Compound  Symmetry  System  Functional  Remark  Result
Cu(111) (clean surface)  -  (cyclopentadienyl)tris(dimethylamido)hafnium adsorbed on a full inhibitor layer of HCOOH (bound by HCOOH → CHO2* + ½ H2; 6.7 per nm²), 1.48 nm² surface unit cell, gas-phase pressure of 10 Pa  transition-state theory on rev-vdW-DF2//r²SCAN+rVV10  not checked against measurements; with estimated vibrations  log₁₀ of the equilibrium fractional surface coverage of the undissociated molecule at 250 °C, reactions excluded -8.0
*BH2OC(CF3)(CHC(CF3)(O)) dissociation to *hfac + *BH2 on Ru(0001)  -  hfac: hexafluoroacetylacetonate  r²SCAN+rVV10//rev-vdW-DF2  the same calculation in rev-vdW-DF2 missed its lab check  energy barrier for the surface reaction from the adsorbed initial state 0.74 eV; transition-state level on the energy profile, with the gas-phase reactant as zero -3.18 eV
MoSi2  I4/mmm  C11b structure, in uniaxial strain normal to (100), lateral lattice held  DFT (r2SCAN)  past the first instability in r2SCAN  frequency of the softest non-translational phonon mode in a small supercell under 18% tensile strain (negative values denote imaginary modes) -2.01 THz
bare W(110)  -  reaction Si(nPr)(OMe)3 → Si(nPr)(OMe)2* + OMe* (Si(nPr)(OMe)3 = trimethoxy(propyl)silane), 1.13 nm² cell  r²SCAN+rVV10  this method missed its lab check on barriers  apparent activation energy relative to the separated reactants -2.28 eV
cubic boron monoarsenide (BAs)  F-43m  Sn substituting for B at the (111) coherent twin boundary, rotation twin, q = +1  HSE06 on r²SCAN geometries (VASP)  not checked against measurements; uncertain by about 0.005 eV from the potential step across the fault  dopant segregation energy at the site closest to the fault plane, taken from the side of the polar fault with the lower dopant energy, negative values meaning segregation is favored -0.124 eV
the gas-phase reaction Mo(OtBu)6 → Mo(OH)(OtBu)5 + Me2C=CH2  -  -  transition-state theory on ωB97M(2)//PBE0-D3(BJ)  not checked against measurements  log10 of the high-pressure-limit rate constant in s⁻¹ at 200 °C -6.8; log10 of the high-pressure-limit rate constant in s⁻¹ at 300 °C -3.2; log10 of the high-pressure-limit rate constant in s⁻¹ at 400 °C -0.8
gaseous Zn(MeCp)2  -  name: bis(methylcyclopentadienyl)zinc  binary-encounter-Bethe (BEB) theory on Hartree-Fock orbitals with an ωB97M-V threshold  not checked against measurements  k_iz (Maxwellian, T_e = 2 eV) 1.6e-15 m³/s; k_iz (Maxwellian, T_e = 3 eV) 9.2e-15 m³/s; k_iz (Maxwellian, T_e = 5 eV) 4.7e-14 m³/s; k_iz (Maxwellian, T_e = 10 eV) 2.2e-13 m³/s
rhombohedral barium metatitanate  -  F_i center  r²SCAN with HSE06 band edges  a lower state may be missing; the host's gap is unsure; the carriers probably lie mostly on the host's atoms  E(+/-) - E_VBM 2.65 eV; E_CBM - E(+/-) 1.30 eV
the reaction AlH2Cl* → AlH2* + Cl* on Al/Ni-terminated NiAl(110)  -  -  RPBE//rev-vdW-DF2  this method puts whole depositions too far uphill  reaction energy with each species adsorbed separately 0.68 eV
aqueous cleavage of the Si-O bond of Si(OSiH3)2(CH3)-OSiH3 (a cluster model of a low-k organosilicate) by NH2OH (by its O)  -  microsolvated by 3 extra waters, 1 mol/L etchant, associative route  PBE0-D3(BJ)/SMD//B3LYP-D4  this method missed its lab check  Gibbs free energy of association of the separated reactants into the reactant complex at 25 °C 30.0 kJ mol⁻¹; ΔG‡(TS1) vs. separated reactants (Si–O formation, 25 °C) 57.3 kJ mol⁻¹; G_rel of the intermediate (adduct, 25 °C, separated reactants as reference) 54.1 kJ mol⁻¹; free-energy change from the separated reactants to the second transition state (Si–O bond scission accompanied by hydrogen transfer) at 25 °C 94.0 kJ mol⁻¹; ΔG_PC relative to isolated reactants (T = 25 °C) 50.3 kJ mol⁻¹
solid Hf(C8H13O3)4 (C8H13O3 has SMILES CC([O-])=CC(=O)OC(C)(C)C)  -  molecular solid in I41/a, primitive cell of 2 formula units, assumed to pack like the corresponding zirconium compound  r²SCAN+rVV10//rev-vdW-DF2  the same calculation in rev-vdW-DF2 missed its lab check on differences between like compounds  static-lattice sublimation energy 207.1 kJ mol⁻¹; sublimation enthalpy ΔH_sub at 298 K 202.8 kJ mol⁻¹
gas-phase reaction Sb(NEtMe)3 + H2O → Sb(NEtMe)2(OH) + HNEtMe  -  -  CCSD(T)//PBE0-D3(BJ)  not checked against measurements; the barrier from the reactants' complex may be much higher  enthalpy of activation at 298 K (one step, relative to separated reactants) 26.0 kJ mol⁻¹
slab model of the orthorhombic Pca21 HfO2 (111) surface (free-standing, 2 cation layers)  -  polar direction c, 45 Å² surface cell with 1 F⁻ attached to the positive face and 1 O exchanged for F on the negative face  r²SCAN+rVV10  not checked against measurements; the k-mesh can miss a band edge  ionization potential (IP) on the positive-polarization side 7.66 eV; ionisation energy at the polarisation's negative face 7.03 eV; depth of the conduction band minimum below the vacuum level of the positive polar face 3.05 eV; electron affinity (negative polarization face) 2.42 eV; calculated energy band gap (counting any surface states) 4.61 eV
one Mo atom on free-standing monolayer 1H-MoTe2 with one Mo vacancy  -  -  r²SCAN+rVV10  not checked against measurements; a trap on the path costs more to leave; leaving the opening costs more  trans-sheet penetration energy barrier measured from the as-landed position 0.25 eV
amorphous GaZnO_x (Ga/Zn = 1/5)  -  O atom (neighbours Ga at 1.83 Å (which has 3 O), Zn at 1.99 Å (4 O), Zn at 2.06 Å (4 O), Zn at 2.11 Å (4 O); 3.25 Å from the defect) at an O vacancy (charge +1; the missing O was bonded to 1 Ga and 3 Zn; nearest metals Ga at 1.8 Å, Zn at 2.3 Å, Zn at 2.3 Å, Zn at 2.4 Å and Zn at 3.5 Å)  DFT (r2SCAN)  a learned potential made the glass; this form is never the stable one in HSE06  s-projected atomic spin population (PAW sphere) 0.003 electrons; α minus β p-electron population in the atom's PAW sphere 0.040 electrons
gas-phase ion-pair formation e⁻ + n-C4F9 → n-C3F7⁺ + CF2⁻ + e⁻  -  parent molecule: nonafluorobutyl radical  PBE0-D3(BJ)//ωB97X-D3(BJ)  not checked against measurements  0 K thermochemical threshold energy 11.20 eV